Calculations on Fe$_{2}$Ni$_{3}$Al$_{3}$ (Amm2, no. 38) with HSE06 (remark: doubtful: it includes the strain energy of another functional's geometry) yield an enthalpy of mixing ΔH$_{mix}$ from the Cmmm end members Fe$_{5}$Al$_{3}$ and Ni$_{5}$Al$_{3}$ of -132.8 meV/atom.

With MS-PBEl, we obtain for Fe$_{4}$NiAl$_{3}$ (Cmmm, no. 65) (remark: doubtful: it includes the strain energy of another functional's geometry) an enthalpy of mixing ΔH$_{mix}$ from the Cmmm end members Fe$_{5}$Al$_{3}$ and Ni$_{5}$Al$_{3}$ of 144.2 meV/atom.